## tetragonal Ti2Ca3O7 in I4/mmm
r²SCAN results
average Bader charge of Ca: 1.61 e
average Bader charge of Ti: 2.34 e
average Bader charge of O: -1.36 e

## rhombohedral TiZr3Hf3N8 in R-3m
r²SCAN results
lightness (L*): 62
a* coordinate in CIELAB color space: 52
CIE 1976 b* coordinate: 13
CIE 1976 a,b chroma: 53

## La2IrBr in R-3m
r2SCAN+rVV10 results
Br 4p electron count per atom (filled states): 5.4
E_F-referenced center of mass of the occupied Br 4p partial DOS: -5.72 eV

## α-AlF3 in R-3c
r²SCAN results
B/G: 0.65
v_l: 6.50 km s⁻¹
shear wave velocity: 4.61 km s⁻¹
average sound velocity: 5.00 km s⁻¹
Debye temperature: 675 K
minimum lattice thermal conductivity: 1.8 W/m·K